Within DFT-HSE06, Ag substituting for Pt (site 2 of 3) in Pt₃Si (#12) (1/24 substitution) is found to have a substitutional energy of 1.15 eV.

ordered Mg₀.₂₅Zn₀.₇₅Se₀.₇₅Te₀.₂₅ (#156) was studied in DFT-PBEsol, where its ΘD (elastic) equals 242.7 K.